compound & symmetry & theory & remark & result \\
\hline
orthorhombic YBi$_{3}$O$_{4}$Se$_{2}$ & Amm2 & r²SCAN & - & directional harmonic mean hole mass ⟨1/m$_{h}$*⟩⁻¹ 0.547 m_e; highest Γ-point phonon frequency of the simulation cell 522.2 cm⁻¹; Bi$_{2}$O$_{2}$Se–Y$_{2}$O$_{2}$Se mixing energy (I4/mmm endmembers as reference) 1.794 meV atom⁻¹ \\
Ca2PCl & R-3m & optB88-vdW & - & directional harmonic mean hole mass ⟨1/m$_{h}$*⟩⁻¹ 0.730 m_e \\
triclinic NaLiCdSnS$_{3}$Se & P1 & r²SCAN & doubtful & directional harmonic mean hole mass ⟨1/m$_{h}$*⟩⁻¹ 1.876 m_e \\
trigonal Be$_{2}$CdZnTe$_{4}$ & P3m1 & MGGAC & - & directional harmonic mean hole mass ⟨1/m$_{h}$*⟩⁻¹ 0.446 m_e \\
Ba2Sb2O2Te3 & C2/m & r2SCAN-L & doubtful & directional harmonic mean hole mass ⟨1/m$_{h}$*⟩⁻¹ 0.269 m_e \\
K3RbI4 & Cmmm & GGA-PBEsol & - & directional harmonic mean hole mass ⟨1/m$_{h}$*⟩⁻¹ 0.999 m_e; G$_{H}$ 5.88 GPa; VRH Young's modulus 15.15 GPa; Poisson's ratio (Voigt–Reuss–Hill average) 0.287; polycrystalline longitudinal sound velocity 2.437 km s⁻¹ \\
tetragonal CaNbNO$_{2}$ & I4cm & r²SCAN & doubtful & directional harmonic mean hole mass ⟨1/m$_{h}$*⟩⁻¹ 0.508 m_e \\
NaGeAs & R3m & SCAN & - & directional harmonic mean hole mass ⟨1/m$_{h}$*⟩⁻¹ 0.370 m_e \\
trigonal Li$_{2}$SrPbP$_{2}$ & P$\bar{3}$m1 & TASK & - & directional harmonic mean hole mass ⟨1/m$_{h}$*⟩⁻¹ 0.269 m_e; median of the optical transition energies 3.523 eV \\
tetragonal POBr & P4/nmm & OFR2 & - & directional harmonic mean hole mass ⟨1/m$_{h}$*⟩⁻¹ 0.572 m_e \\
triclinic TlInBr$_{2}$Cl & P1 & GGA-PBEsol & doubtful & directional harmonic mean hole mass ⟨1/m$_{h}$*⟩⁻¹ 0.820 m_e \\
rhombohedral Y$_{3}$Lu$_{3}$WO$_{12}$ & R3 & r²SCAN & doubtful & directional harmonic mean hole mass ⟨1/m$_{h}$*⟩⁻¹ 2.309 m_e \\
rhombohedral ScZn$_{3}$GaO$_{6}$ & R3m & r2SCAN+D3(BJ) & - & directional harmonic mean hole mass ⟨1/m$_{h}$*⟩⁻¹ 1.159 m_e \\
rhombohedral LiIrTe$_{2}$ & R$\bar{3}$m & GGA-PBEsol & - & directional harmonic mean hole mass ⟨1/m$_{h}$*⟩⁻¹ 0.464 m_e; G$_{H}$ 22.23 GPa; VRH Young's modulus 57.51 GPa; elastic constant C$_{11}$ 125.6 GPa; elastic constant C$_{12}$ 47.79 GPa \\
orthorhombic YTaO$_{4}$ & Cmc2$_{1}$ & GGA-PBEsol & doubtful & directional harmonic mean hole mass ⟨1/m$_{h}$*⟩⁻¹ 2.112 m_e \\
rhombohedral SrPdCl$_{6}$ & R$\bar{3}$ & N12 & doubtful & directional harmonic mean hole mass ⟨1/m$_{h}$*⟩⁻¹ 2.870 m_e \\